compound, symmetry, case, functional, remark, result
VRuAs, F-43m, hole trapped by its own lattice distortion, r2SCAN, no self-trapped carrier was found, energy gain of the trapped state over the delocalized state 0.00 eV
orthorhombic ZnGeN₂(100) surface, -, "ZnGeN₂ termination above ZnGeN₂, from the bulk band edges", HSE06, -, electron affinity 3.4 eV
ZnInGeAs₃, Cm, "Al_Zn, optimal growth conditions for forming the defect", r2SCAN+rVV10 with HSE06 band edges, further charges may be stable, midgap formation energy 0.02 eV
K₂Hg₇(10-10) surface, P-3m1, half a plane of Hg termination above 2 Hg, r2SCAN, -, specific surface energy 0.3 J m⁻²
Mo₀.₁₃₃Ga₀.₈₆₇As, F-43m, random substitutional alloy, r2SCAN, -, mixing enthalpy ΔH_mix 48.0 meV/atom; interaction parameter Ω 0.831 eV per shared site; net spin magnetization 0.20 μB/atom; density 5.34 g/cc; volume in excess of the Vegard's law prediction 1.0 %
InSbSe, Pm, "Cl on Se's site, site 1b at 0.08 0.5 0.81, in the growth that favours it most", r2SCAN+rVV10 with HSE06 band edges, -, midgap formation energy 0.84 eV
AgMg3Cl8, C2/m, -, r2SCAN+rVV10, -, E_exf 11.9 meV/Å^2; per-atom exfoliation energy 46 meV/atom; IE (monolayer) 7.49 eV; monolayer EA 6.99 eV
monoclinic ZrO₂, -, Nb_Zr–V_O, r2SCAN, -, E(d = 3.61 Å) − E(nearest pair) for q = +3 (lowest found) 0.06 eV; E(d = 3.75 Å) − E(nearest pair) for q = +3 (lowest found) 0.01 eV; E(d = 3.96 Å) − E(nearest pair) for q = +3 (lowest found) 0.08 eV; E(d = 4.31 Å) − E(nearest pair) for q = +3 (lowest found) -0.03 eV; E(d = 4.57 Å) − E(nearest pair) for q = +3 (lowest found) 0.00 eV; E(d = 4.81 Å) − E(nearest pair) for q = +3 (lowest found) 0.00 eV
Sc₂S₃, P-3m1, -, r2SCAN+rVV10, -, "monolayer EA 5.03 eV; single-layer thickness (outermost atoms, center to center) 5.83 angstrom; relaxation strain of the exfoliated layer 0.0 %; basal spacing of the crystal 8.99 angstrom; d_min (interlayer, atom to atom) 3.83 angstrom"
gamma-Nb₅Si₃, -, single antimony impurity atom, r2SCAN, it replaces Si, heat of solution ΔH_sol at the solubility limit 0.84 eV; volume change 8.8 Å³ per solute atom
VAl1.5Pt1.5, I4/mmm, random alloy, r2SCAN, -, avg. NN spacing (V–Al) 2.77 angstrom; avg. NN spacing (V–Pt) 2.75 angstrom; ⟨d_NN(Al–Al)⟩ 2.82 angstrom; avg. NN spacing (Al–Pt) 2.68 angstrom; ⟨d_NN(Pt–Pt)⟩ 2.86 angstrom
stannite Cu₂MnSnSe₄(110) surface, -, "0.5 Se (out of Cu₂Se₂) termination above MnSnSe₂, from the bulk band edges", r2SCAN, -, electron affinity 5.2 eV
KNbS₂, P6₃/mmc, "Se_S, optimal growth conditions for forming the defect", r2SCAN with HSE06 band edges, -, midgap formation energy 0.62 eV
P₂TeS₆, R3, "O_S, 9b (-0.01 0.31 0.97), allowed μ_i giving the lowest defect E_form", r2SCAN+rVV10 with HSE06 band edges, further charges may be stable, "E_f(q = 0, E_F = E_VBM) 0.65 eV"
ZrSi₀.₅Ge₁.₅, Cmcm, random substitutional alloy, r2SCAN, -, mixing enthalpy ΔH_mix 7.9 meV/atom; interaction parameter Ω 0.063 eV per shared site; density 6.63 g/cc; volume in excess of the Vegard's law prediction 0.0 %
α-quartz GeO₂, -, "nickel hopping between interstitial positions, q = +2, unpaired electrons: 2", r2SCAN, this method missed its lab check, migration barrier along [0 0 1] 0.16 eV